compound, symmetry, case, theory, remark, result
bare Ir(111), -, "ordered monolayer of the carboxylic acid C12H22O2 (R-COOH → RCOO* + ½ H2, R = undec-10-enyl)", rev-vdW-DF2, this kind of calculation missed its lab check, "packing density with the lowest energy per molecule among 3.93, 4.49 and 5.24 4.49 molecules/nm²"
amorphous InZnO_x (In/Zn = 2/1), -, "In atom (bonded to 6 O at 2.11 to 2.33 Å), quenched sample no. 7, free of defects", HSE06 on r²SCAN geometries, "such values missed their lab check, which had only other elements; a learned potential made the glass", ¹¹⁵In nuclear quadrupole coupling constant (C_Q) 201 MHz
Mo–O bond cleavage in MoO₂(OH)-OMoO₂OH (a cluster model of MoO₃) by OH⁻ in aqueous solution, -, "6 more waters included explicitly, 1 mol dm⁻³ etchant, proceeds by hydrolysis", ωB97M-V/C-PCM//B3LYP-D4, "this method missed its lab check; includes the metal's uptake of water; the metal may hold too few waters; forms with a further bridge, which can be much lower, were left out", G(reactant complex) − G(separated reactants) at 25 °C -130.2 kJ/mol; activation free energy ΔG‡ for breaking the Mo-O bond at 25 °C (referenced to infinitely separated reactants) -78.0 kJ/mol; Gibbs free energy of the product complex relative to the separated reactants at 25 °C -89.0 kJ/mol
GeS₂ with an amorphous structure, -, "reaction Ge-S + NH3 → Ge-NH2 + H-S of one molecule with one Ge-S bond, TS for attack on Ge with 3 S ligands, at one bond of length 2.15 Å selected for a low transition state, leaving S attached to 2 Ge at 105° relative to the bond", r²SCAN+rVV10, a learned potential made the glass; the highest of 2 saddles, imaginary frequency ν‡ with the rest of the glass network frozen 794 cm⁻¹; Ge(attacked)–S(leaving) distance 2.36 angstrom; separation between the Ge under attack and the incoming molecule's N 1.88 angstrom; r(N_mol···H_transferred) 1.63 angstrom; distance d(S–H) between the leaving and transferred atoms 1.49 angstrom
wurtzite gallium(III) nitride, -, "arsenic incorporated on the nitrogen sublattice paired with fluorine at an interstitial site, charge 0, spin 1/2, about Cs symmetry, nucleus: Ga with 3 N at 1.93 to 1.94 Å and 1 As at 2.30 Å, 2.3 Å from the atom with the most spin, mean of 2 alike", r²SCAN on HSE06 geometries, this charge is never the stable one, ⁶⁹Ga quadrupole coupling constant 11.4 MHz; integrated spin magnetization in the atom's Voronoi volume 0.006 electrons
"hydroxylated monoclinic HfO2(-111), with 2.3 terminal OH and 2.3 bridging OH per nm²", -, "C atom (bonded to H, 2 C and Ru; one of 4 alike) of intact adsorbed tricarbonyl(1,3-cyclohexadiene)ruthenium, coverage 0.76 per nm²", r²SCAN ΔSCF on r²SCAN+rVV10 geometries, not checked against measurements, "core-level C 1s binding-energy shift (relative to C bonded to H, 2 C and Ru in gaseous Ru(chd)(CO)3, a mean over 4 such atoms) -0.57 eV; initial-state part of the C 1s shift (relative to C bonded to H, 2 C and Ru in gaseous Ru(chd)(CO)3, a mean over 4 such atoms) 0.43 eV; final-state (screening) part of the C 1s shift (relative to C bonded to H, 2 C and Ru in gaseous Ru(chd)(CO)3, a mean over 4 such atoms) -1.00 eV"
amorphous In-Ga-Zn-O (In:Ga:Zn = 1:3:2), -, "O atom (neighbours Ga at 1.85 Å (which has 4 O), Ga at 1.90 Å (3 O), In at 2.16 Å (5 O), Zn at 2.40 Å (5 O); 3.81 Å from the defect) at an O vacancy holding one H (charge 0; as H on metal; the missing O was bonded to 2 Ga and 1 Zn; nearest metals Ga at 2.0 Å, Zn at 2.0 Å, Ga at 2.1 Å, Ga at 3.4 Å and Zn at 3.9 Å)", r2SCAN, a learned potential made the glass; this form is never the stable one in HSE06, s-orbital spin population in the atom's PAW sphere 0.007 electrons; α minus β p-electron population in the atom's PAW sphere 0.046 electrons
4H-SiC, P63mc, "Mg on Si's site next to N on C's site, 4H polytype, charge +1, spin 1, on the hexagonal site of C and the quasi-cubic site of Si, about Cs symmetry, nucleus: Si with 4 C at 1.87 to 1.90 Å, 1.87 Å from the atom with the most spin, mean of 2 alike", DD-PBE0 on HSE06 geometries, -, integrated spin magnetization in the atom's Voronoi volume 0.009 electrons
β-Si3N4(0001) with 6.0 NH2 and 6.0 NH per nm², -, "reaction N-H* + AlH3(NEtMe2) → N-AlH2(NEtMe2)* + H2 (first ligand exchange), 1.50 nm² cell", r²SCAN+rVV10, charges from the smooth valence density, QTAIM charge on the reacting Al atom at the transition state 2.29 e
"fluorinated monoclinic HfO2(-111), with 18.3 F per nm²", -, "reaction HfH2* + F* + SiH4(g) → HfH3* + SiH3F(g) at a top Hf atom (originally bonded to 6 F; already out on the surface, 6.3 Å from its lattice site), in a rebuilt form of the surface, 1.31 nm² cell", r²SCAN+rVV10, "not checked against measurements; includes a rearrangement of the surface; the surface has many rebuilt forms, and lower ones may exist; the surface is metastable, as it has a lower form", energy change on ligand uptake 0.64 eV
titanium silicocarbide, P6₃/mmc, "neutral missing silicon atom, Si chemical potential set to that of the pure element", r2SCAN, not checked against measurements, E_f 2.0 eV
gaseous WBr5, -, name: tungsten pentabromide, G0W0@ωB97X-D3(BJ)//ωB97X-D3(BJ), not checked against measurements, "binding energy of the occupied level numbered 13 from the HOMO, degenerate sets counted once 23.7 eV; binding energy of the occupied level numbered 14 from the HOMO, degenerate sets counted once 24.4 eV; binding energy of the occupied level numbered 15 from the HOMO, degenerate sets counted once 25.1 eV"
hydroxyl-covered monoclinic ZrO₂(-111) with a bridging OH density of 4.5 × 10¹⁴ cm⁻², -, "surface O atom (bonded to H and Zr, and to Si of the adsorbate; 0.1 Å above the adsorbate-free surface's top heavy atom) beside intact adsorbed Si2H6, coverage 0.75 × 10¹⁴ cm⁻²", r²SCAN+rVV10, a bond of the surface opens, O-H bond distance 0.96 angstrom; O-Zr bond distance 2.17 angstrom; surface–adsorbate O–Si bond length 1.85 angstrom
Hf₂Si₂O₅N₂ with an amorphous structure, -, "reaction Hf-O + NH3 → Hf-NH2 + H-O of one molecule with one Hf-O bond, single 2.02 Å bond picked for low TS energy, attacked Hf 6-fold coordinated by O, leaving O 2-fold coordinated by Hf, bond angle at that O 104°", r²SCAN+rVV10, this method missed its lab check on reaction energies; a learned potential made the glass; other bonds change too; the search is unsure in glasses with a metal; includes a lasting rearrangement of the glass, "Gibbs energy of reaction Δ_rG (25 °C, all partial pressures 1 bar) -0.49 eV; Gibbs energy of reaction Δ_rG (400 °C, all partial pressures 1 bar) 0.15 eV; Gibbs energy of reaction Δ_rG (900 °C, all partial pressures 1 bar) 0.94 eV"
reaction Ru(hfac)2(CO)2* → Ru(CF3C(O)CC(CF3)O)(hfac)(CO)2* + H* on Ru(0001) precovered with 5.0 O per nm², -, "1.59 nm² cell, hfac: hexafluoroacetylacetonate", harmonic transition-state theory on r²SCAN+rVV10//rev-vdW-DF2, "the same calculation in rev-vdW-DF2 missed its lab check on clean surfaces' barriers; the barrier may be too high, as the path starts above the reactants' lowest state; may be too fast, as any rise to the separated fragments isn't counted", log₁₀ of the forward rate constant k_f (s⁻¹) at 200 °C 0.5; log₁₀ of the forward rate constant k_f (s⁻¹) at 300 °C 2.5; log₁₀ of the forward rate constant k_f (s⁻¹) at 400 °C 4.0
amorphous In-Ga-Zn-O (In:Ga:Zn = 1:4:1), -, "O atom (bonded to 1 In and 2 Ga at 1.85 to 2.07 Å), quenched sample no. 6, free of defects", HSE06 on r²SCAN geometries, such values missed their lab check; a learned potential made the glass, ¹⁷O QCC (C_Q) 6.20 MHz
an N vacancy near the interface of Si3N4 on Si(001), -, 0.3 Å into the amorphous Si3N4 from interface 1, r2SCAN, one site in one model; one charge is only metastable; a nearby site is lower; a lower state of another sort isn't counted; the carrier is trapped on other atoms nearby; the defect moves or rebonds away from this site; the same calculation in HSE06 missed its lab check, Fermi energy relative to the Si VBM at which charge states +1 and 0 are equally stable -0.28 eV
CO(ads) → C(ads) + O(ads) on Ti₅Si₃(0001) with Si/Ti termination, -, -, optB88-vdW//rev-vdW-DF2, the same calculation in rev-vdW-DF2 missed its lab check; the program warned about an electronic state, E_a from the adsorbed reactant 0.91 eV; E_TS relative to the gas-phase reactant -1.62 eV
vapor-phase conversion of Ga(C₂H₅)₃ and GeH₄ into GaH(C₂H₅)₂ and GeH₃CH₂CH₃ by exchange of ligands, -, -, PW6B95-D3(BJ)//ωB97X-D3(BJ), not checked against measurements, ΔH of reaction at 298 K -0.4 kJ/mol
reaction [Sn(C₂H₆O₇P₂)(H₂O)₃](aq) ⇌ [Sn(C₂H₆O₇P₂)(OH)(H₂O)]⁻(aq) + H₂O + H⁺(aq), -, "ligand, in any protonation state: 1-hydroxyethane-1,1-diphosphonate", r²SCAN-D4/SMD//B3LYP-D4 with no outer waters and a literature proton hydration energy, the same calculation in ωB97M-V/SMD missed its lab check; the method's mean absolute error on like measurements is 4.0 log units, −log K_a at 25 °C 0.1
the gas-phase ligand exchange Ru(acac)2(CO)2 + Al(CH3)2Cl → Ru(acac)Cl(CO)2 + Al(acac)(CH3)2, -, acac: acetylacetonate, PBE0-D3(BJ)//ωB97X-D3(BJ) (ωB97X-V for some structures), not checked against measurements, singlet TS enthalpy at 298 K with respect to the isolated reactants (step 1 of 2) -43.2 kJ/mol
Sn_Ni substitution at the Σ3 (111)[1-10] STGB in CsCl-type NiAl, -, areal solute density 7.04 atoms/nm², PBEsol + Landauer transport, the same calculation in r2SCAN missed its lab check on pure metals' clean boundaries; the solute changed the boundary's structure; may not be converged, change in specific resistance relative to the clean grain boundary 0.422 fΩ m²; resistance-area product 1.10 fΩ m²; mean electron reflection probability 54.4 %; Landauer conductance per unit area 0.4942 ×10¹⁵ S/m²
an extra Re atom in amorphous Ta39Al14N47, -, "relaxed from the largest voids, mean over sites", RPBE on r²SCAN geometries, the same calculation in r2SCAN missed its lab check; a learned potential made the glass; some hops end in hardly any well; single hops understate the barrier to diffusion, "energy barrier of the most facile single hop 1.24 eV; dissolution energy at the saddle point of the lowest-barrier hop, relative to bulk Re 3.54 eV"
rhodium silicide, Pnma, "lithium incorporated on the silicon sublattice, chemical-potential range limited by precipitation of the pure elements or by vacancies forming spontaneously, without other compounds as competing phases", optB86b-vdW on r²SCAN geometries, not checked against measurements, heat of solution of bulk lithium at the Rh-rich limit 0.01 eV; heat of solution of bulk lithium at the Si-rich limit 1.58 eV